{"compound": "BaTi4O9", "space_group": "Pmmn", "system": "F on O's site, site 4e at 0.25 0.6 0.94", "method": "hybrid DFT (HSE06)", "remark": "further charges may be stable", "zero phonon line (hole capture at charge 0) [eV]": 3.81, "relaxation energy (hole capture at charge 0) [eV]": 1.08, "mean phonon energy (hole capture at charge 0) [meV]": 85, "lower bound on the Huang Rhys factor (hole capture at charge 0)": 12.7, "classical barrier to nonradiative capture (hole capture at charge 0) [eV]": 1.72, "emission peak if radiative (hole capture at charge 0) [eV]": 2.73}
{"compound": "La3Mo4O16F", "space_group": "#2", "system": "substitutional magnesium on the lanthanum site (Mg(La)), site 2i at 0.22 0.72 0.38", "method": "r²SCAN with HSE06 band edges", "remark": "further charges may be stable", "zero phonon line (electron capture at charge 0) [eV]": 3.82, "relaxation energy (electron capture at charge 0) [eV]": 1.45, "mean phonon energy (electron capture at charge 0) [meV]": 64, "classical barrier to nonradiative capture (electron capture at charge 0) [eV]": 0.97, "emission peak if radiative (electron capture at charge 0) [eV]": 2.37, "emission width at 300 K (electron capture at charge 0) [eV]": 0.78}